{"formula": "midpoint of 1/3[11̄00] slip on (0001) in random hcp Ru₀.₉₁₇Al₀.₀₈₃", "case": "in the absence of segregation", "xc": "PBEsol on r2SCAN geometries", "remark": "not checked against measurements", "generalized stacking fault energy per unit area [mJ/m²]": 824}
{"formula": "non-crystalline Si₃N₄ with 4.3 surface NH₂ and 4.3 surface NH per square nanometer", "case": "reaction [C2H3O2]* + HfCp2Me2 → Me* + [C2H3O2]Hf(C5H5)2Me (HfCp2Me2 = bis(cyclopentadienyl)dimethylhafnium) at a full inhibitor layer of acetic acid (bound by AcOH + NH2* → C2H3O2* + NH3; 4.3 per nm²), less one molecule per cell,, 1.16 nm² surface unit cell, gas-phase pressure of 10 Pa", "xc": "transition-state theory on ωB97M-V//r2SCAN+rVV10", "remark": "not checked against measurements; its edge-sharing tetrahedra may be unusually reactive; one patch of a glass that a learned potential made; the slab has a lower form; with estimated vibrations", "log10(k/s⁻¹) from the adsorbed state at 250 °C": -11.3}
{"formula": "isolated neutral Li–Mo atom pair", "case": "Mo → Li (at rest), vs. E_lab, classical scattering on the repulsive part of V(r), lowest state found", "xc": "scalar-relativistic r2SCAN", "remark": "not checked against measurements", "S_n at 1483 eV [eV Å²]": 369, "S_n at 4448 eV [eV Å²]": 573, "S_n at 14826 eV [eV Å²]": 823, "S_n at 44477 eV [eV Å²]": 932}
{"formula": "cristobalite-like GeSe₂", "sg": "I4̄2d", "case": "B at an interstitial site", "xc": "r2SCAN+rVV10 with HSE06 band edges", "remark": "a lower state may be missing", "(0/-) CTL above the VBM [eV]": 1.34, "(0/-) CTL below the CBM [eV]": 1.04}
{"formula": "interstitial H in a non-crystalline In-Ga-Zn mixed oxide (In:Ga:Zn = 5:1:3 by moles of metal)", "case": "averaged over sites", "xc": "DD-PBE0", "remark": "a learned potential made the glass; not checked against measurements; some of its traps are shallow in r2SCAN, and may ionise in a larger cell", "E_rel of OH next to two trapped electrons (charge -1, hydride taken as zero) [eV]": -0.51}
{"formula": "WO₃", "sg": "P2₁/c", "case": "Na at an interstitial site", "xc": "r2SCAN with HSE06 band edges", "remark": "a lower state may be missing", "highest stable charge state [e]": 1, "lowest stable charge state [e]": 0.00}
{"formula": "alpha-Al₂O₃", "sg": "R3̄c", "case": "Al vacancy, N↑ − N↓ equivalent to 1 μB at q = -2 and 0 μB at q = -3", "xc": "HSE06 hybrid DFT", "remark": "such energies were too low in their lab check", "vertical emission energy for radiative electron capture at charge state -2 [eV]": 4.71, "vertical photoionization energy for electron emission from charge state -3 [eV]": 7.26, "vertical transition energy for radiative hole capture, initial charge state -3 [eV]": 0.85, "vertical photoionisation energy for hole release from charge state -2 [eV]": 3.40}
{"formula": "adsorbed Si atom on C40 NbSi₂(101̄0) with Si termination", "case": "lowest-energy displacement pattern found for the top atoms in the termination's own unit cell", "xc": "r2SCAN meta-GGA", "remark": "not checked against measurements", "Vineyard prefactor for hopping across [010] [THz]": 2.1, "magnitude of the imaginary frequency at the saddle point, across [010] [THz]": 3.1}
{"formula": "γ-TiAl", "sg": "P4/mmm", "xc": "RPBE + Boltzmann transport", "remark": "the same calculation in r2SCAN missed its lab check", "ρ_a(295 K), phonon-limited [μΩ-cm]": 16.5, "c-axis phonon-limited resistivity at 295 K [μΩ-cm]": 29.7, "phonon-limited electrical resistivity at 295 K, averaged over directions [μΩ-cm]": 19.4}
{"formula": "polar orthorhombic (Pca21) HfO2 with Mg on 6.25% of the cation sites and compensating vacancies on 3.12% of the O sites", "case": "(111) film at +2% biaxial strain, one quasi-random Hf30Mg2O62 cell", "xc": "r2SCAN+rVV10", "volumetric mass density [g cm⁻³]": 9.847, "effective polar-mode frequency [cm^-1]": 278}
{"formula": "isolated neutral Ga–Xe atom pair", "case": "lowest unrestricted SCF solution located", "xc": "scalar-relativistic r2SCAN", "N↑ − N↓ at 2.2 Å separation": 1, "N↑ − N↓ at 2.4 Å separation": 1, "N↑ − N↓ at 2.6 Å separation": 1, "N↑ − N↓ at 2.8 Å separation": 1, "N↑ − N↓ at 3 Å separation": 1, "N↑ − N↓ at 3.25 Å separation": 1}
{"formula": "CH adsorbed on Mo(110)", "case": "1.12 nm² surface supercell", "xc": "r2SCAN+rVV10//rev-vdW-DF2", "average formation energy per adsorbate at a coverage of 14.3 nm⁻², relative to gas-phase CH₄ and H₂ [eV]": 1.23}
{"formula": "the gas-phase reaction Al(CH3CH(CH2)CH3)2(CH2CHCH2) → Al(CH3CH(CH2)CH3)(CH2CHCH2)(CH3) + CH3CHCH2", "xc": "transition-state theory on PBE0-D3(BJ) with Lindemann falloff", "remark": "the same calculation in ωB97M-V missed its lab check on main-group rates; a bond opens before this saddle, over an unknown barrier", "common logarithm of an upper bound to k in s⁻¹ at 300 °C, N₂ bath gas at 100 Pa": -0.6}
{"formula": "single nickel atom on the (0001) face of ruthenium", "xc": "r2SCAN+rVV10", "remark": "this method missed its lab check on metal adatoms", "E_ad, free-atom reference (negative for exothermic adsorption) [eV]": -4.045}
{"formula": "SiCl₄ adsorption complex on clean Al(111)", "case": "not dissociated, surface concentration 0.91E14 cm-2", "xc": "r2SCAN+rVV10", "remark": "at best metastable, as a reacted form is lower in r2SCAN+rVV10", "work function change upon adsorption [eV]": -0.16}
{"formula": "hexagonal wurtzite AlN having Zn on 18.8% of its cation sites and compensating vacancies on 6.25% of its N sites", "case": "zero stress, single Al₃₉Zn₉N₄₅ SQS, monodomain state", "xc": "r2SCAN meta-GGA", "remark": "the same calculation in r2SCAN+rVV10 missed its lab check", "piezoelectric strain coefficient d33 [pm/V]": 6.0, "piezoelectric strain coefficient d31 [pm/V]": -2.4, "piezoelectric strain coefficient d15 [pm/V]": -3.0, "d33,f (clamped film, along c) [pm/V]": 4.43}
{"formula": "P42/mnm phase of SnO₂ containing 1.1×10²¹ chlorine atoms per cm³ in place of 2.08% of its oxygen atoms", "case": "periodic array of neutral dopants, at the undoped r2SCAN lattice, a competing form, site symmetry m", "xc": "r2SCAN meta-GGA", "remark": "not checked against measurements", "energy relative to the preferred form with site symmetry mm2 [eV]": 0.00, "average Cl nearest-neighbor distance [Å]": 2.384, "shortest Cl nearest-neighbor distance [Å]": 2.343, "longest first-neighbour distance around the chlorine atom [Å]": 2.405, "shift of Cl away from its nominal lattice site [Å]": 0.26}
{"formula": "transition state of the gas-phase reaction RuO4 + B(OH)(OSiH3)2 → RuO3(OB(OSiH3)2)(OH)", "case": "singlet path; second reactant: a molecular model of boron's hydroxyl; surface modeled: silica", "xc": "ωB97X-D3(BJ)", "modulus of the imaginary frequency ω‡ [cm^-1]": 1027, "sum of Hirshfeld charges on the atoms of the first reactant [e]": 0.15}
{"formula": "Ni(acac)2 adsorbed on Al/Ni-terminated NiAl(110) precovered with 1.8 acac per nm²", "case": "1.64 nm² cell, acac: acetylacetonate", "xc": "r2SCAN+rVV10//rev-vdW-DF2", "remark": "the same calculation in rev-vdW-DF2 missed its lab check on clean surfaces", "E_ad (negative = bound) [eV]": -2.18, "E_ads − E_ads(clean surface), positive if weaker [eV]": 0.17}
{"formula": "gas-phase reaction BI2 → BI + I", "xc": "a collision-limit estimate on ωB97M(2)//PBE0-D3(BJ)", "remark": "not checked against measurements", "log10 of the upper limit to the high-pressure-limit rate constant (s⁻¹) at 200 °C": -7.9, "log10 of the upper limit to the high-pressure-limit rate constant (s⁻¹) at 300 °C": -3.9, "log10 of the upper limit to the high-pressure-limit rate constant (s⁻¹) at 400 °C": -1.1}
{"formula": "Si/Ti-terminated C54-TiSi₂(131) with one Ti atom at 4.6 Å depth replaced by Ru", "case": "axis convention a < b < c", "xc": "RPBE on rescaled rev-vdW-DF2 geometries", "remark": "the same calculation in rev-vdW-DF2 missed its lab check on pure metals", "substitution energy of Ru for Ti relative to bulk Ru and bulk Ti [eV]": 0.24}
{"formula": "CHNH₂* → NH₂* + CH* on Si-terminated CoSi₂(111)", "xc": "RPBE//rev-vdW-DF2", "remark": "not checked against measurements", "reaction energy at infinite separation of the adsorbed species [eV]": -0.07}
{"formula": "one Ti atom on free-standing monolayer 1T-ZrS2 with one S vacancy in the upper face", "xc": "HSE06+rVV10 on r2SCAN+rVV10 geometries", "remark": "the same calculation in r2SCAN+rVV10 missed its lab check; may not be converged", "E_TS − E_free atom for penetration through the sheet [eV]": -2.62, "transition-state energy for passing through the sheet, relative to an adatom on the pristine sheet [eV]": 1.62}
{"formula": "anatase-type TiO₂ with 1 Be on the Ti sublattice and 1 Be in interstitial positions per 8 formula units", "case": "most favorable arrangement found, P1 symmetry, no external stress, a ≤ b in the ideal anatase frame", "xc": "DFT-LDA", "remark": "not checked against measurements", "lattice constant a [Å]": 3.735, "lattice constant b [Å]": 3.758, "c-axis lattice constant [Å]": 9.418, "volume per f.u. [Å^3]": 33.04, "maximum lattice angle deviation from 90° [degrees]": 0.8}
{"formula": "a regular As-As bond near the interface of Al2O3 on As-terminated In0.5Ga0.5As(001)", "case": "1.2 Å into the In0.5Ga0.5As from interface 1, the upper As-terminated (001) face of In0.5Ga0.5As against Al2O3, at a site bonded to 1 As + 1 Ga + 1 In", "xc": "HSE06 hybrid DFT", "remark": "one site in one model; shallow levels aren't counted", "thermodynamically stable charge state for all Fermi levels in the In₀.₅Ga₀.₅As gap [e]": 0.00}
{"formula": "gas-phase ion-pair formation e⁻ + AlMe(OMe) → AlMe⁺ + OCH3⁻ + e⁻", "xc": "B2GP-PLYP-D3(BJ)//ωB97X-D3(BJ)", "remark": "not checked against measurements", "thermochemical threshold at 0 K [eV]": 9.61}
{"formula": "bond scission in CH₃C* yielding CH₂C* + H* on Si-terminated HfSi(210) (axes chosen so that b < c < a)", "xc": "harmonic transition-state theory on optB88-vdW//rev-vdW-DF2", "remark": "the same calculation in rev-vdW-DF2 missed its lab check on barriers", "log10 of the rate constant of the forward reaction in s⁻¹ at 200 °C": 7.5, "log10 of the rate constant of the forward reaction in s⁻¹ at 300 °C": 8.4, "log10 of the rate constant of the forward reaction in s⁻¹ at 400 °C": 9.1, "log₁₀(k_−1/s⁻¹), reverse step, per site with θ = 1 for each reacting adsorbate, T = 300 °C": 9.4}
{"formula": "an isolated pair of neutral Al and In atoms", "case": "lowest electronic state found, head-on collision, by centre-of-mass energy", "xc": "scalar-relativistic CCSD(T)", "remark": "not checked against measurements", "distance of closest approach at 1000 eV [Å]": 0.532, "distance of closest approach at 3000 eV [Å]": 0.3601}
{"formula": "In-Ga-Zn oxide (amorphous, 4:1:1 metal atomic ratio)", "case": "O atom (bonded to 1 In, 1 Ga and 1 Zn; 3.00 Å from the defect) at interstitial H (charge +1; as a hydroxyl; nearest metals Ga at 2.4 Å, In at 2.7 Å, In at 2.7 Å, Ga at 2.9 Å and Ga at 3.1 Å)", "xc": "HSE06 on r2SCAN geometries", "remark": "such values missed their lab check; a learned potential made the glass", "¹⁷O quadrupolar coupling constant C_Q [MHz]": 5.65}
{"formula": "B-Nb₂O₅", "case": "C atom occupying a Nb lattice site", "xc": "r2SCAN with HSE06 band edges", "remark": "the host's gap is unsure; the carriers probably lie mostly on the host's atoms; this method missed its lab check", "(3+/-) CTL above the VBM [eV]": 1.63, "(3+/-) CTL below the CBM [eV]": 2.43}
{"formula": "hydroxylated monoclinic ZrO₂(1̄11) with 4.5 bridging OH nm⁻²", "case": "reaction Ru(tmm)(CO)3 → Ru(tmm)(CO)2* + CO (Ru(tmm)(CO)3 = tricarbonyl(trimethylenemethane)ruthenium), 1.33 nm² surface unit cell, gas-phase pressure of 10 Pa", "xc": "transition-state theory on optB88-vdW//r2SCAN+rVV10", "remark": "r2SCAN+rVV10 missed its lab check on sticking probabilities", "log10 of the net rate per site in s⁻¹ at 150 °C, ignoring competing reactions": -9.1, "log10 of the net rate per site in s⁻¹ at 250 °C, ignoring competing reactions": -7.5, "log10 of the net rate per site in s⁻¹ at 350 °C, ignoring competing reactions": -6.4, "log10 of the net rate per site in s⁻¹ at 450 °C, ignoring competing reactions": -5.6}
{"formula": "the reaction CH3CHC(O)CHCHCHCH* → CH3CHC(O)CHCHCHC* + H* on Rh(111)", "xc": "rev-vdW-DF2", "remark": "this method missed its lab check", "forward activation barrier from the adsorbed reactant [eV]": 0.41}